{"compound": "HF/H₃PO₄-mediated aqueous cleavage of the B-O bond, borosilicate glass cluster model B(OH)F-OSi(OH)₃", "system": "3 further explicit waters, etchant at 1 mol/L, its parts already together, associative path", "method": "PBE0-D3(BJ)/SMD//B3LYP-D4", "remark": "this method missed its lab check", "Gibbs energy of the reactant complex relative to the separated reactants (25 °C) [kJ/mol]": 11.1, "Gibbs energy of the first transition state relative to the separated reactants (B-F forms and H transfer, 25 °C) [kJ/mol]": 32.3, "Gibbs energy of the first intermediate relative to the separated reactants (adduct, 25 °C) [kJ/mol]": -9.7, "Gibbs energy of the second transition state relative to the separated reactants (2 H transfers, 25 °C) [kJ/mol]": 5.1, "Gibbs energy of the second intermediate relative to the separated reactants (adduct, 25 °C) [kJ/mol]": -22.7, "Gibbs energy of the product complex relative to the separated reactants (25 °C) [kJ/mol]": -19.7}
{"compound": "the aqueous cleavage of the Si-N bond of Si(CH3)2(NH2)-NHSiH3 (a cluster model of SiCN) by F⁻ with NH4⁺", "system": "3 further explicit waters, etchant at 1 mol/L, its parts already together, associative path", "method": "r2SCAN-D4/SMD//B3LYP-D4", "remark": "this method missed its lab check", "Gibbs energy of the reactant complex relative to the separated reactants (25 °C) [kJ/mol]": 13.6, "Gibbs energy of the first transition state relative to the separated reactants (Si-F forms and H transfer, 25 °C) [kJ/mol]": 56.5, "Gibbs energy of the intermediate relative to the separated reactants (adduct, 25 °C) [kJ/mol]": 39.3, "Gibbs energy of the product complex relative to the separated reactants (25 °C) [kJ/mol]": -24.6}
{"compound": "reaction Si(OH)₂F-OH + F⁻ (Si–O cleavage, aq)", "system": "3 further explicit waters, etchant at 1 mol/L, associative path", "method": "PBE0-D3(BJ)/SMD//B3LYP-D4", "remark": "this method missed its lab check", "Gibbs energy of the reactant complex relative to the separated reactants (25 °C) [kJ/mol]": -2.6, "Gibbs energy of the intermediate relative to the separated reactants (adduct, 25 °C) [kJ/mol]": 5.9, "Gibbs energy of the product complex relative to the separated reactants (25 °C) [kJ/mol]": 14.8}
{"compound": "Si-Si bond oxidation of SiF₃-Si(GeH₃)₃ (SiGe cluster model) by HO₂⁻ in aqueous solution", "system": "3 further explicit waters, etchant at 1 mol/L, multistep oxidation", "method": "r2SCAN-D4/SMD//B3LYP-D4", "remark": "this method missed its lab check", "Gibbs energy of the reactant complex relative to the separated reactants (25 °C) [kJ/mol]": 18.9, "Gibbs energy of the intermediate relative to the separated reactants (adduct, 25 °C) [kJ/mol]": -57.3, "Gibbs energy of the second transition state relative to the separated reactants (Si-O forms, Si-Si breaks, O-O breaks and H transfer, 25 °C) [kJ/mol]": -60.9, "Gibbs energy of the product complex relative to the separated reactants (25 °C) [kJ/mol]": -563.4}
{"compound": "wet-etch step in which OH⁻ breaks the Si-O bond of Si(OH)₃-OH in water", "system": "2 further explicit waters, etchant at 1 mol/L, associative path", "method": "r2SCAN-D4/SMD//B3LYP-D4", "remark": "this method missed its lab check", "Gibbs energy of the reactant complex relative to the separated reactants (25 °C) [kJ/mol]": -21.9, "Gibbs energy of the first transition state relative to the separated reactants (Si-O forms, 25 °C) [kJ/mol]": 25.0, "Gibbs energy of the intermediate relative to the separated reactants (adduct, 25 °C) [kJ/mol]": 4.0, "Gibbs energy of the second transition state relative to the separated reactants (Si-O breaks, 25 °C) [kJ/mol]": 26.1, "Gibbs energy of the product complex relative to the separated reactants (25 °C) [kJ/mol]": -25.1}
{"compound": "aqueous cleavage of the Si-Sb bond of Si(OH)3-SbH2 (a cluster model of antimony-doped silicon) by water", "system": "3 further explicit waters, in pure water, associative path", "method": "r2SCAN-D4/SMD//B3LYP-D4", "remark": "this method missed its lab check", "Gibbs energy of the reactant complex relative to the separated reactants (25 °C) [kJ/mol]": 5.7, "Gibbs energy of the first transition state relative to the separated reactants (Si-O forms, 25 °C) [kJ/mol]": 57.0, "Gibbs energy of the first intermediate relative to the separated reactants (adduct, 25 °C) [kJ/mol]": 54.7, "Gibbs energy of the second transition state relative to the separated reactants (Si-Sb breaks and H transfer, 25 °C) [kJ/mol]": 55.7, "Gibbs energy of the second intermediate relative to the separated reactants (with the bond broken and a new group on the center, 25 °C) [kJ/mol]": 23.4, "Gibbs energy of the third transition state relative to the separated reactants (H transfer, 25 °C) [kJ/mol]": 15.7}
{"compound": "water-induced Si–O bond scission in aqueous SiF₃-OSiH₃ (a molecular model of SiO₂)", "system": "2 further explicit waters, in pure water, associative path", "method": "ωB97M-V/C-PCM//B3LYP-D4", "remark": "this method missed its lab check", "Gibbs energy of the reactant complex relative to the separated reactants (25 °C) [kJ/mol]": 21.7, "Gibbs energy of the first intermediate relative to the separated reactants (adduct, 25 °C) [kJ/mol]": 14.6, "Gibbs energy of the second transition state relative to the separated reactants (H transfer, 25 °C) [kJ/mol]": 35.2, "Gibbs energy of the second intermediate relative to the separated reactants (adduct, 25 °C) [kJ/mol]": 28.8, "Gibbs energy of the third transition state relative to the separated reactants (H transfer, 25 °C) [kJ/mol]": 33.4, "Gibbs energy of the third intermediate relative to the separated reactants (adduct, 25 °C) [kJ/mol]": 30.2}
{"compound": "the aqueous cleavage of the Si-O bond of SiH2(SiH3)-OH (a cluster model of silicon) by acid hydrolysis with H3O⁺", "system": "3 further explicit waters, etchant at 1 mol/L, associative path", "method": "PBE0-D3(BJ)/SMD//B3LYP-D4", "remark": "this method missed its lab check; probably too high, as the hydronium must stay beside the bond", "Gibbs energy of the reactant complex relative to the separated reactants (25 °C) [kJ/mol]": 22.5, "Gibbs energy of the intermediate relative to the separated reactants (adduct, 25 °C) [kJ/mol]": 49.0, "Gibbs energy of the product complex relative to the separated reactants (25 °C) [kJ/mol]": 25.6}
{"compound": "oxidation of the Si-Si bond in the silicon cluster model Si(SiH₃)₃-SiH₃ by H₂SO₅ in aqueous solution", "system": "3 further explicit waters, etchant at 1 mol/L, its parts already together, one-step oxidation", "method": "r2SCAN-D4/SMD//B3LYP-D4", "remark": "this method missed its lab check", "Gibbs energy of the reactant complex relative to the separated reactants (25 °C) [kJ/mol]": 36.7, "Gibbs energy of the transition state relative to the separated reactants (2 Si-O bonds form, Si-Si breaks, O-O breaks and 2 H transfers, 25 °C) [kJ/mol]": 92.7, "Gibbs energy of the product complex relative to the separated reactants (25 °C) [kJ/mol]": -427.6}
{"compound": "Sn–O bond cleavage in Sn(OH)-OSnOH (a cluster model of SnO) by HF₂⁻ in aqueous solution", "system": "3 further explicit waters, etchant at 1 mol/L, a path on which the metal first binds the new group", "method": "PBE0-D3(BJ)/SMD//B3LYP-D4", "remark": "this method missed its lab check; includes the metal's uptake of water; the metal may hold too few waters; forms with a further bridge, which can be much lower, were left out", "Gibbs energy of the reactant complex relative to the separated reactants (25 °C) [kJ/mol]": -65.4, "Gibbs energy of the first transition state relative to the separated reactants (Sn-F forms and H transfer, 25 °C) [kJ/mol]": -57.1, "Gibbs energy of the first intermediate relative to the separated reactants (with the bond whole and a new group other than water on the metal, 25 °C) [kJ/mol]": -87.3, "Gibbs energy of the second transition state relative to the separated reactants (Sn-F forms and Sn-O breaks, 25 °C) [kJ/mol]": -68.0, "Gibbs energy of the second intermediate relative to the separated reactants (with the bond whole and a new group other than water on the metal, 25 °C) [kJ/mol]": -100.5, "Gibbs energy of the product complex relative to the separated reactants (25 °C) [kJ/mol]": -87.1}
{"compound": "cleavage of the Ta–O bond by the oxygen atom of NH₂OH in a TaO(OH)₂-OTaO(OH)₂ cluster representing Ta₂O₅ in water", "system": "3 further explicit waters, etchant at 1 mol/L, a path on which the metal first binds the new group", "method": "LC-ωPBE-D3(BJ)/SMD//B3LYP-D4", "remark": "this method missed its lab check; includes the metal's uptake of water; the metal may hold too few waters; forms with a further bridge, which can be much lower, were left out", "Gibbs energy of the reactant complex relative to the separated reactants (25 °C) [kJ/mol]": -78.9, "Gibbs energy of the first transition state relative to the separated reactants (Ta-O forms and H transfer, 25 °C) [kJ/mol]": -71.9, "Gibbs energy of the first intermediate relative to the separated reactants (with the bond whole and a new group other than water on the metal, 25 °C) [kJ/mol]": -115.6, "Gibbs energy of the second transition state relative to the separated reactants (H transfer, 25 °C) [kJ/mol]": -82.5, "Gibbs energy of the second intermediate relative to the separated reactants (with the bond whole and a new group other than water on the metal, 25 °C) [kJ/mol]": -89.3, "Gibbs energy of the third transition state relative to the separated reactants (Ta-O breaks, 25 °C) [kJ/mol]": -52.0}
{"compound": "the aqueous cleavage of the Si-Ge bond of Si(OH)3-GeH3 (a cluster model of SiGe) by water (helped by H3PO4)", "system": "3 further explicit waters, etchant at 1 mol/L, associative path", "method": "r2SCAN-D4/SMD//B3LYP-D4", "remark": "this method missed its lab check", "Gibbs energy of the reactant complex relative to the separated reactants (25 °C) [kJ/mol]": 9.7, "Gibbs energy of the first transition state relative to the separated reactants (Si-O forms, 25 °C) [kJ/mol]": 66.1, "Gibbs energy of the first intermediate relative to the separated reactants (adduct, 25 °C) [kJ/mol]": 63.8, "Gibbs energy of the second transition state relative to the separated reactants (Si-Ge breaks and H transfer, 25 °C) [kJ/mol]": 80.5, "Gibbs energy of the second intermediate relative to the separated reactants (with the bond broken and a new group on the center, 25 °C) [kJ/mol]": 54.5, "Gibbs energy of the third transition state relative to the separated reactants (2 H transfers, 25 °C) [kJ/mol]": 45.7}
{"compound": "aqueous PAA + HF oxidation of the Ge–Si bond of GeH₃–SiH₃, a SiGe cluster model", "system": "3 further explicit waters, etchant at 1 mol/L, its parts already together, one-step oxidation", "method": "r2SCAN-D4/SMD//B3LYP-D4", "remark": "this method missed its lab check", "Gibbs energy of the reactant complex relative to the separated reactants (25 °C) [kJ/mol]": 28.1, "Gibbs energy of the transition state relative to the separated reactants (Ge-O forms, Si-O forms, Ge-Si breaks, O-O breaks and H transfer, 25 °C) [kJ/mol]": 74.6, "Gibbs energy of the product complex relative to the separated reactants (25 °C) [kJ/mol]": -398.4}
{"compound": "aqueous cleavage of the Si-Si bond of Si(OH)-Si at a corner of a ten-atom cage cut from silicon and capped with H, as on a (111) face (a cluster model of silicon) by HF with H3O⁺", "system": "3 further explicit waters, etchant at 1 mol/L, its parts already together, associative path", "method": "PBE0-D3(BJ)/SMD//B3LYP-D4", "remark": "this method missed its lab check", "Gibbs energy of the reactant complex relative to the separated reactants (25 °C) [kJ/mol]": 14.9, "Gibbs energy of the first transition state relative to the separated reactants (Si-F forms and H transfer, 25 °C) [kJ/mol]": 89.6, "Gibbs energy of the intermediate relative to the separated reactants (adduct, 25 °C) [kJ/mol]": 80.3, "Gibbs energy of the second transition state relative to the separated reactants (Si-Si breaks and 3 H transfers, 25 °C) [kJ/mol]": 115.8, "Gibbs energy of the product complex relative to the separated reactants (25 °C) [kJ/mol]": -45.7}
{"compound": "the aqueous cleavage of the Si-O bond of Si(OSiH3)F2-OSiH3 (a cluster model of SiO2) by F⁻", "system": "1 further explicit water, etchant at 1 mol/L, associative path", "method": "r2SCAN-D4/SMD//B3LYP-D4", "remark": "this method missed its lab check; with so few waters the separated reactants lie too high, so the etchant seems too reactive", "Gibbs energy of the reactant complex relative to the separated reactants (25 °C) [kJ/mol]": 24.4, "Gibbs energy of the first transition state relative to the separated reactants (Si-F forms, 25 °C) [kJ/mol]": 30.1, "Gibbs energy of the first intermediate relative to the separated reactants (adduct, 25 °C) [kJ/mol]": -54.9, "Gibbs energy of the second intermediate relative to the separated reactants (adduct, 25 °C) [kJ/mol]": -26.4, "Gibbs energy of the third transition state relative to the separated reactants (Si-O breaks and H transfer, 25 °C) [kJ/mol]": 22.9, "Gibbs energy of the product complex relative to the separated reactants (25 °C) [kJ/mol]": -47.5}
{"compound": "cleavage of the Si–Si bond in the Si cluster model Si(SiH₃)(OH)₂-SiH₃ by aqueous F⁻", "system": "1 further explicit water, etchant at 1 mol/L, associative path", "method": "ωB97M-V/C-PCM//B3LYP-D4", "remark": "this method missed its lab check; with so few waters the separated reactants lie too high, so the etchant seems too reactive", "Gibbs energy of the reactant complex relative to the separated reactants (25 °C) [kJ/mol]": -17.4, "Gibbs energy of the first transition state relative to the separated reactants (Si-F forms, 25 °C) [kJ/mol]": 1.0, "Gibbs energy of the first intermediate relative to the separated reactants (adduct, 25 °C) [kJ/mol]": -14.6, "Gibbs energy of the second transition state relative to the separated reactants (Si-Si breaks, 25 °C) [kJ/mol]": -13.1, "Gibbs energy of the second intermediate relative to the separated reactants (with the bond broken and a new group on the center, 25 °C) [kJ/mol]": -22.6, "Gibbs energy of the third transition state relative to the separated reactants (H transfer, 25 °C) [kJ/mol]": -12.9}
{"compound": "aqueous HF + H₃O⁺ etch step on an oxidized Hf nitride surface (cluster Hf(OH)₃-NHHf(OH)₃, Hf-N bond broken)", "system": "3 further explicit waters, etchant at 1 mol/L, its parts already together, a path on which the metal first binds the new group", "method": "PBE0-D3(BJ)/SMD//B3LYP-D4", "remark": "this method missed its lab check; includes the metal's uptake of water; the metal may hold too few waters; forms with a further bridge, which can be much lower, were left out", "Gibbs energy of the reactant complex relative to the separated reactants (25 °C) [kJ/mol]": -196.5, "Gibbs energy of the first transition state relative to the separated reactants (Hf-F forms, 25 °C) [kJ/mol]": -159.2, "Gibbs energy of the second transition state relative to the separated reactants (Hf-N breaks and H transfer, 25 °C) [kJ/mol]": -169.0}
{"compound": "oxidation of the Si-Si bond in the silicon cluster model Si(SiH₃)(OH)₂-SiH₃ by H₂O₂ in aqueous solution", "system": "1 further explicit water, etchant at 1 mol/L, multistep oxidation", "method": "ωB97M-V/C-PCM//B3LYP-D4", "remark": "this method missed its lab check", "Gibbs energy of the reactant complex relative to the separated reactants (25 °C) [kJ/mol]": 23.4, "Gibbs energy of the first transition state relative to the separated reactants (Si-O forms and 2 H transfers, 25 °C) [kJ/mol]": 109.4, "Gibbs energy of the intermediate relative to the separated reactants (adduct, 25 °C) [kJ/mol]": 69.3, "Gibbs energy of the second transition state relative to the separated reactants (Si-O forms, Si-Si breaks, O-O breaks and H transfer, 25 °C) [kJ/mol]": 83.8, "Gibbs energy of the product complex relative to the separated reactants (25 °C) [kJ/mol]": -536.8}
{"compound": "the aqueous cleavage of the Si-N bond of Si(OH)3-NH2 (a cluster model of silicon nitride) by HF", "system": "1 further explicit water, etchant at 1 mol/L, associative path", "method": "LC-ωPBE-D3(BJ)/SMD//B3LYP-D4", "remark": "this method missed its lab check", "Gibbs energy of the reactant complex relative to the separated reactants (25 °C) [kJ/mol]": 8.3, "Gibbs energy of the first transition state relative to the separated reactants (Si-F forms, 25 °C) [kJ/mol]": 30.5, "Gibbs energy of the intermediate relative to the separated reactants (adduct, 25 °C) [kJ/mol]": -51.6, "Gibbs energy of the second transition state relative to the separated reactants (Si-N breaks, 25 °C) [kJ/mol]": -27.3, "Gibbs energy of the product complex relative to the separated reactants (25 °C) [kJ/mol]": -47.2}
{"compound": "aqueous oxidation of the Si-H bond of SiH-H on an edge of a ten-atom cage cut from silicon and capped with H, as on a (100) face (a cluster model of silicon) by H2SO5", "system": "3 further explicit waters, etchant at 1 mol/L, its parts already together, one-step oxidation", "method": "PBE0-D3(BJ)/SMD//B3LYP-D4", "remark": "this method missed its lab check", "Gibbs energy of the reactant complex relative to the separated reactants (25 °C) [kJ/mol]": 29.3, "Gibbs energy of the transition state relative to the separated reactants (Si-O forms, H-O forms, Si-H breaks, O-O breaks and H transfer, 25 °C) [kJ/mol]": 105.9, "Gibbs energy of the product complex relative to the separated reactants (25 °C) [kJ/mol]": -400.7}
{"compound": "aqueous cleavage of the Ge-S bond of Ge(OH)3-SGeH3 (a cluster model of sulfur-passivated germanium) by H3PO4", "system": "3 further explicit waters, etchant at 1 mol/L, associative path", "method": "r2SCAN-D4/SMD//B3LYP-D4", "remark": "this method missed its lab check", "Gibbs energy of the reactant complex relative to the separated reactants (25 °C) [kJ/mol]": 13.6}
{"compound": "aqueous cleavage of the Si-Si bond of Si(OH)3-SiH2PH2 (a cluster model of phosphorus-doped silicon) by water", "system": "3 further explicit waters, in pure water, associative path", "method": "r2SCAN-D4/SMD//B3LYP-D4", "remark": "this method missed its lab check", "Gibbs energy of the reactant complex relative to the separated reactants (25 °C) [kJ/mol]": 7.5, "Gibbs energy of the first intermediate relative to the separated reactants (adduct, 25 °C) [kJ/mol]": 54.1, "Gibbs energy of the second transition state relative to the separated reactants (Si-Si breaks and H transfer, 25 °C) [kJ/mol]": 87.4, "Gibbs energy of the second intermediate relative to the separated reactants (with the bond broken and a new group on the center, 25 °C) [kJ/mol]": 58.5, "Gibbs energy of the product complex relative to the separated reactants (25 °C) [kJ/mol]": -92.8}
{"compound": "the aqueous cleavage of the Si-O bond of Si(CH3)F2-OSiH3 (a cluster model of a low-k organosilicate) by HF2⁻", "system": "3 further explicit waters, etchant at 1 mol/L, associative path", "method": "DLPNO-CCSD(T)/CBS//B3LYP-D4 plus ωB97M-V/SMD solvation", "remark": "this method missed its lab check", "Gibbs energy of the reactant complex relative to the separated reactants (25 °C) [kJ/mol]": 30.6, "Gibbs energy of the first transition state relative to the separated reactants (Si-F forms, 25 °C) [kJ/mol]": 41.9, "Gibbs energy of the first intermediate relative to the separated reactants (adduct, 25 °C) [kJ/mol]": 25.3, "Gibbs energy of the second intermediate relative to the separated reactants (adduct, 25 °C) [kJ/mol]": 39.3, "Gibbs energy of the product complex relative to the separated reactants (25 °C) [kJ/mol]": 10.2}
{"compound": "peracetic acid oxidation of the Ge–Ge bond of the Ge model cluster Ge(OH)₂F–GeH₃ in water", "system": "3 further explicit waters, etchant at 1 mol/L, multistep oxidation", "method": "ωB97M-V/SMD//B3LYP-D4", "remark": "this method missed its lab check", "Gibbs energy of the reactant complex relative to the separated reactants (25 °C) [kJ/mol]": 18.0, "Gibbs energy of the first transition state relative to the separated reactants (Ge-O forms and 2 H transfers, 25 °C) [kJ/mol]": 59.9, "Gibbs energy of the first intermediate relative to the separated reactants (adduct, 25 °C) [kJ/mol]": 32.2, "Gibbs energy of the second transition state relative to the separated reactants (Ge-O forms, 25 °C) [kJ/mol]": 56.2, "Gibbs energy of the second intermediate relative to the separated reactants (adduct, 25 °C) [kJ/mol]": 46.1, "Gibbs energy of the product complex relative to the separated reactants (25 °C) [kJ/mol]": -347.4}
{"compound": "the aqueous cleavage of the Ge-O bond of Ge(OH)3-OGe(OH)3 (a cluster model of GeO2) by H3PO4", "system": "1 further explicit water, etchant at 1 mol/L, associative path", "method": "ωB97M-V/C-PCM//B3LYP-D4", "remark": "this method missed its lab check", "Gibbs energy of the reactant complex relative to the separated reactants (25 °C) [kJ/mol]": -7.0, "Gibbs energy of the first transition state relative to the separated reactants (Ge-O forms and H transfer, 25 °C) [kJ/mol]": 11.8, "Gibbs energy of the first intermediate relative to the separated reactants (adduct, 25 °C) [kJ/mol]": 10.0, "Gibbs energy of the second intermediate relative to the separated reactants (adduct, 25 °C) [kJ/mol]": 10.3, "Gibbs energy of the third transition state relative to the separated reactants (2 H transfers, 25 °C) [kJ/mol]": 27.3, "Gibbs energy of the third intermediate relative to the separated reactants (adduct, 25 °C) [kJ/mol]": 19.5}
{"compound": "H₃PO₄ attack on a MoO₂(OH)-OMoO₂OH cluster representing MoO₃ with Mo–O bond rupture in aqueous medium", "system": "4 further explicit waters, etchant at 1 mol/L, a path on which the metal first binds the new group", "method": "ωB97M-V/C-PCM//B3LYP-D4", "remark": "this method missed its lab check; includes the metal's uptake of water; the metal may hold too few waters; forms with a further bridge, which can be much lower, were left out", "Gibbs energy of the reactant complex relative to the separated reactants (25 °C) [kJ/mol]": 0.5, "Gibbs energy of the first transition state relative to the separated reactants (Mo-O forms, 25 °C) [kJ/mol]": -0.7, "Gibbs energy of the first intermediate relative to the separated reactants (with the bond whole and a new group other than water on the metal, 25 °C) [kJ/mol]": -39.4, "Gibbs energy of the second transition state relative to the separated reactants (H transfer, 25 °C) [kJ/mol]": -5.2, "Gibbs energy of the second intermediate relative to the separated reactants (with the bond whole and a new group other than water on the metal, 25 °C) [kJ/mol]": -15.9, "Gibbs energy of the third transition state relative to the separated reactants (Mo-O breaks, 25 °C) [kJ/mol]": 18.8}
{"compound": "aqueous etching of the Ge-O bond in a Ge(GeH₃)(OH)₂-OGeH₃ cluster modelling native germanium oxide by anionic HF₂⁻", "system": "3 further explicit waters, etchant at 1 mol/L, associative path", "method": "r2SCAN-D4/SMD//B3LYP-D4", "remark": "this method missed its lab check", "Gibbs energy of the reactant complex relative to the separated reactants (25 °C) [kJ/mol]": 6.2, "Gibbs energy of the first transition state relative to the separated reactants (Ge-F forms, 25 °C) [kJ/mol]": 34.2, "Gibbs energy of the intermediate relative to the separated reactants (adduct, 25 °C) [kJ/mol]": 24.6, "Gibbs energy of the second transition state relative to the separated reactants (Ge-O breaks and H transfer, 25 °C) [kJ/mol]": 33.9, "Gibbs energy of the product complex relative to the separated reactants (25 °C) [kJ/mol]": 17.5}
{"compound": "HBr attack on an AlCl₂(H₂O)-AsH₂ cluster representing AlAs with Al–As bond rupture in aqueous medium", "system": "3 further explicit waters, etchant at 1 mol/L, its parts already together, direct path with no adduct", "method": "PBE0-D3(BJ)/SMD//B3LYP-D4", "remark": "this method missed its lab check; includes the metal's uptake of water; the metal may hold too few waters", "Gibbs energy of the reactant complex relative to the separated reactants (25 °C) [kJ/mol]": 0.4, "Gibbs energy of the first transition state relative to the separated reactants (H transfer, 25 °C) [kJ/mol]": 12.8, "Gibbs energy of the intermediate relative to the separated reactants (with the bond whole and no new group other than water on the metal, 25 °C) [kJ/mol]": -66.5, "Gibbs energy of the second transition state relative to the separated reactants (Al-Br forms and Al-As breaks, 25 °C) [kJ/mol]": -22.4, "Gibbs energy of the product complex relative to the separated reactants (25 °C) [kJ/mol]": -55.2}
{"compound": "the aqueous cleavage of the Si-Ge bond of SiH(GeH3)(OH)-GeH3 (a cluster model of SiGe) by water (helped by NH3)", "system": "3 further explicit waters, etchant at 1 mol/L, associative path", "method": "ωB97M-V/C-PCM//B3LYP-D4", "remark": "this method missed its lab check", "Gibbs energy of the reactant complex relative to the separated reactants (25 °C) [kJ/mol]": 18.4, "Gibbs energy of the first transition state relative to the separated reactants (Si-O forms and H transfer, 25 °C) [kJ/mol]": 47.9, "Gibbs energy of the first intermediate relative to the separated reactants (adduct, 25 °C) [kJ/mol]": 39.2, "Gibbs energy of the second intermediate relative to the separated reactants (with the bond broken and a new group on the center, 25 °C) [kJ/mol]": 11.6, "Gibbs energy of the third transition state relative to the separated reactants (H transfer, 25 °C) [kJ/mol]": 25.4, "Gibbs energy of the product complex relative to the separated reactants (25 °C) [kJ/mol]": -56.4}
{"compound": "the aqueous cleavage of the Sn-O bond of SnF3-OSn(OH)3 (a cluster model of SnO2) by HCl", "system": "3 further explicit waters, etchant at 1 mol/L, its parts already together, a path on which the metal first binds the new group", "method": "r2SCAN-D4/SMD//B3LYP-D4", "remark": "this method missed its lab check; includes the metal's uptake of water; the metal may hold too few waters; forms with a further bridge, which can be much lower, were left out", "Gibbs energy of the reactant complex relative to the separated reactants (25 °C) [kJ/mol]": -146.7, "Gibbs energy of the first transition state relative to the separated reactants (Sn-Cl forms, 25 °C) [kJ/mol]": -111.5, "Gibbs energy of the intermediate relative to the separated reactants (with the bond whole and a new group other than water on the metal, 25 °C) [kJ/mol]": -206.2, "Gibbs energy of the second transition state relative to the separated reactants (Sn-O breaks, 25 °C) [kJ/mol]": -138.3, "Gibbs energy of the product complex relative to the separated reactants (25 °C) [kJ/mol]": -169.2}
{"compound": "attack by H₂O₂, with retention of its O–O bond, that ruptures the Al–O bond of an AlF₂(H₂O)-OAl(OH)₂(H₂O) cluster representing Al₂O₃ in aqueous medium", "system": "3 further explicit waters, etchant at 1 mol/L, a path on which the metal first binds the new group", "method": "r2SCAN-D4/SMD//B3LYP-D4", "remark": "this method missed its lab check; includes the metal's uptake of water; the metal may hold too few waters; forms with a further bridge, which can be much lower, were left out", "Gibbs energy of the reactant complex relative to the separated reactants (25 °C) [kJ/mol]": -45.6, "Gibbs energy of the first intermediate relative to the separated reactants (with the bond whole and a new group other than water on the metal, 25 °C) [kJ/mol]": -39.8, "Gibbs energy of the second transition state relative to the separated reactants (2 H transfers, 25 °C) [kJ/mol]": -23.7, "Gibbs energy of the second intermediate relative to the separated reactants (with the bond whole and a new group other than water on the metal, 25 °C) [kJ/mol]": -36.2, "Gibbs energy of the third transition state relative to the separated reactants (Al-O breaks, 25 °C) [kJ/mol]": 10.0}
{"compound": "aqueous cleavage of the Si-Si bond of Si(OH)3-SiH2PH2 (a cluster model of phosphorus-doped silicon) by F⁻", "system": "3 further explicit waters, etchant at 1 mol/L, associative path", "method": "LC-ωPBE-D3(BJ)/SMD//B3LYP-D4", "remark": "this method missed its lab check", "Gibbs energy of the reactant complex relative to the separated reactants (25 °C) [kJ/mol]": 15.9, "Gibbs energy of the first transition state relative to the separated reactants (Si-F forms, 25 °C) [kJ/mol]": 47.5, "Gibbs energy of the intermediate relative to the separated reactants (adduct, 25 °C) [kJ/mol]": 39.0, "Gibbs energy of the second transition state relative to the separated reactants (Si-Si breaks and H transfer, 25 °C) [kJ/mol]": 67.5, "Gibbs energy of the product complex relative to the separated reactants (25 °C) [kJ/mol]": -65.1}